Simulation summary

hydroxylated monoclinic HfO2(-111), with 2.3 terminal OH and 2.3 bridging OH per nm², band of the antisymmetric Hf-O stretch of O bonded to C and two Hf (mixed with the symmetric Hf-O stretch of OH bonded to two Hf; one mode per cell) at the reacting site after the step O-H* + Hf(OMe)4 → O-Hf(OMe)3* + MeOH, 1.3 nm² cell / DFT-PBEsol (remark: such values missed their lab check in r2SCAN+rVV10; the product may have lower forms; less sure, as it couples to atoms that were held) / band position (harmonic approximation): 473 cm⁻¹
acidic In–O hydrolysis (cluster: InCl2(H2O)-OIn(OH)2(H2O), model for: In2O3, etchant: aq. H3O⁺), 3 additional explicit water molecules, 1 M etchant, hydrolysis / ωB97M-V/SMD//B3LYP-D4 (remark: this method missed its lab check; the metal has fewer neighbors than in many solids, so may react far more easily than its film; the metal may hold too few waters; ωB97M-V's barriers on metals are below measured ones; forms with a further bridge, which can be much lower, were left out) / gas-phase electronic contribution to the activation free energy at 25 °C: 26.1 kJ/mol / continuum solvation component of the Gibbs free energy barrier at 25 °C: 21.3 kJ/mol / zero-point energy contribution to the Gibbs free energy of activation at 25 °C: -8.3 kJ/mol / thermal enthalpy contribution to the Gibbs free energy of activation at 25 °C: -3.5 kJ/mol / entropic barrier −TΔS‡ at 25 °C: 6.7 kJ/mol
third transition state in the aqueous cleavage of the Si-N bond of Si(NHSiH3)F2-NHSiH3 (a cluster model of silicon nitride) by OH⁻ with N(CH3)4⁺, 3 further explicit waters, etchant at 1 mol/L, its parts already together, associative path; at this point: Si-N breaks and H transfer / ωB97M-V/SMD//B3LYP-D4 / Si-N Wiberg bond order (bond to the leaving group): 0.38 / partial charge on the central Si from IAO population analysis: 1.87 e / IAO atomic charge on the departing N atom: -0.95 e
missing O atom near the interface of a GeO2 film on Ge(110), 0.3 Å deep in the a-GeO2 layer measured from interface 1, bonded to 2 Ge / TASK (remark: one site in one model; shallow levels aren't counted) / defect charge stable across the Ge bandgap: 0.00 e
a 2-atom Zn cluster on Cu(111), lowest form found, unreacted with the surface / DFT-PBEsol (remark: the same calculation in r2SCAN+rVV10 missed its lab check) / island binding energy per atom with respect to well-separated adatoms (> 0 if bound): 0.00 eV / adatom detachment energy (one atom, final state an isolated adatom): 0.00 eV / formation energy per metal atom (reference: bulk metal): 0.17 eV / average binding energy per atom of the supported cluster, free-atom reference (positive = bound): 1.41 eV
the reaction TaBr5* → TaBr4* + Br* on Al-terminated Al3Ta(110) precovered with 17.2 H per nm², 1.4 nm² cell / optB88-vdW//rev-vdW-DF2 (remark: the same calculation in rev-vdW-DF2 missed its lab check on clean surfaces' barriers; the surface itself rearranges; the layer rearranges into a higher form than its reference, and a lower one may exist; it may split as it lands; the saddle has no imaginary mode on a rigid slab; the search may have missed a lower arrangement of the layer; may include a further rebuilding of the surface; the saddle is mainly another motion than the bond's breaking) / barrier height from the adsorbed reactant to the transition state: 0.31 eV
polar Pca2₁ phase of ZrO2 with 6.25 cat.% Nd and compensating vacancies on 1.56% of O sites, (111) layer under equibiaxial strain of +2%, one Zr30Nd2O63 special quasi-random cell, domain-wall-free polarization reversal through the tetragonal phase / DFT-PBEsol (remark: the same calculation in r2SCAN+rVV10 missed its lab check; probably an upper bound; the tetragonal structure is distorted; real films switch at far lower fields) / homogeneous-switching coercive field from the path's steepest slope, forward: 12.1 MV/cm / theoretical intrinsic coercivity from the steepest slope of the polarization-reversal path, backward: 4.1 MV/cm
hydroxylated α-cristobalite SiO2(101) (single silanols, 4.9 OH/nm²), band of the O-H stretch of weakly hydrogen-bonded OH bonded to Si (the lower in wavenumber of 2 such; 4 modes per cell) at the reacting site after the step O-SiMe3* + BCl3 → O-BCl2* + SiMe3Cl (earlier: SiMe3(NMe2) binds at O-H and loses NMe2 as HNMe2), lateral cell size 1.6 nm² / DFT-PBEsol (remark: not checked against measurements; the product may have lower forms; rough, from few k-points) / IR band intensity per simulation cell (sum over both field directions parallel to the surface): 1500 km/mol
amorphous oxide of In and Zn in the atomic ratio 1:3, Zn atom (neighbours O at 1.91, 1.99 and 2.07 Å; H at 1.62 Å; nearest metal Zn at 2.74 Å; 1.62 Å from the defect) at interstitial H (charge -1; as H on metal; nearest metals Zn at 1.6 Å, Zn at 1.7 Å, Zn at 2.0 Å, Zn at 2.6 Å and Zn at 3.4 Å) / DFT-r2SCAN (remark: not checked against measurements; a learned potential made the glass; usually not the lowest form at this charge; without the cell's charged background, about 0.2 eV higher per unit of positive charge; with the core hole its sign may differ) / initial-state Zn 1s core-level shift (CLS) from the mean Zn binding energy in the defect-free film: 0.21 eV / initial-state Zn 1s core-level shift (CLS) from the same atom's binding energy in the pristine structure: 0.18 eV
Ge, (S_Ge + Al_Ge) complex, global-minimum configuration found for each charge state / DFT-HSE06 (remark: a charge isn't stable at this strain) / thermodynamic transition level 0/-1 above the valence band edge for +2% biaxial strain on (001), in the most stable defect orientation: 0.455 eV
GaN, (Be_Ga + Al_Ga) complex, charge -1, atom: N with 1 Be at 1.85 Å, 1 Al at 1.88 Å and 2 Ga at 1.93 Å, 1.9 Å from the defect / PBEsol ΔSCF on r²SCAN geometries (remark: such values missed their lab check) / change in nitrogen 1s binding energy from its perfect-crystal value: -0.92 eV
bixbyite In2O3 (space group Ia-3), (Zn_In + Zn_In) complex, charge -1, spin 1/2, on the In site with 6 O at a mean 2.18 Å and the In site with 6 O at a mean 2.19 Å, about C1 symmetry, nucleus: In with 6 O at 2.15 to 2.26 Å, 4.06 Å from the atom with the most spin / DFT-HSE06 (remark: this charge is never the stable one; the isotropic part lacks core polarization) / isotropic hyperfine coupling constant a_iso for ¹¹⁵In: -44.0 MHz / axial hyperfine parameter b for indium-115 (with A∥ = a + 2b): 0.84 MHz
N2H4* → NH2NH* + H* on Ru(10-15) precovered with 5.9 C2H5/nm², simulation cell of 1.35 nm² in the surface plane / harmonic transition-state theory on optB88-vdW//rev-vdW-DF2 (remark: the same calculation in rev-vdW-DF2 missed its lab check on clean surfaces' barriers; the layer rearranges into a lower form than its reference; the layer rearranges into a higher form than its reference, and a lower one may exist; the layer has a lower arrangement that the search missed; the barrier may be too high, as the path starts above the reactants' lowest state; the search may have missed a lower arrangement of the layer) / log10 of the backward rate constant in site⁻¹ s⁻¹ at 300 °C and unit coverages: 1.8
H absorbed interstitially below the stepped Rh(211) surface, H coverage 15.5 atoms/nm² (11 per cell), most weakly bound atom at its most stable subsurface site within 2.15 Å of the surface, the rest staying adsorbed / RPBE on rescaled rev-vdW-DF2 geometries (remark: the same calculation in rev-vdW-DF2 missed its lab check on pure metals) / energy referenced to hydrogen adsorbed on the surface: 0.50 eV
amorphous oxide of In and Zn in the atomic ratio 5:1, In atom (bonded to 6 O at 2.08 to 2.47 Å), non-defective cell, melt-quench realization 3 / r²SCAN with semicore states (remark: such values missed their lab check, which had only other elements; a learned potential made the glass) / ¹¹⁵In quadrupole coupling C_Q (eQV_zz/h): -201 MHz
isolated Al adatom at the A-type step (square microfacet) of Pd(111) / transition-state theory on r²SCAN+rVV10 with PBEsol's prefactor (remark: this method missed its lab check on barriers; the adatom is metastable, as it's lower once it enters or rearranges the surface; the slab's magnetism may be an artefact; the prefactor is assumed, and may be tenfold off; only a scale, as the barrier is under 3 kT) / step-down rate per path via exchange with a step-edge atom at 25 °C: 3.1e+11 s⁻¹ / step-down rate per path via exchange with a step-edge atom at 100 °C: 5.2e+11 s⁻¹ / step-down rate per path via exchange with a step-edge atom at 250 °C: 9.5e+11 s⁻¹ / step-down rate per path via exchange with a step-edge atom at 400 °C: 1.3e+12 s⁻¹